Crystal & System & Method & Remark & Result \\
\hline
interfacial P at coincident Ru(0001)/TiN(001) & one solute atom per 1.01 nm², matched at 16:11 surface cells, rotated by 4.3°, TiN strained by 3.1% and -0.2% & DFT-r2SCAN & not checked against measurements; an idealized interface, with no sites tried inside the TiN & surface segregation energy E$_{seg}$^surf relative to substitution in bulk Ru, solute on the Ru fracture surface (negative if bound) -2.70 eV \\
Ag at the (20-21)[1-210] symmetric tilt grain boundary in hcp Ru & one solute atom per 0.72 nm² & DFT-r2SCAN & not checked against measurements; the host has moments that may be an artifact & free-surface segregation energy, ΔE$_{seg}$^FS, relative to substitutional solute in bulk Ru, with the solute where cleavage leaves it (negative = segregation favored) -2.08 eV \\